formula; symmetry; functional; formation energy [eV/atom]
TiGeSeTe3; Cmc21; r²SCAN+D3(BJ); -0.5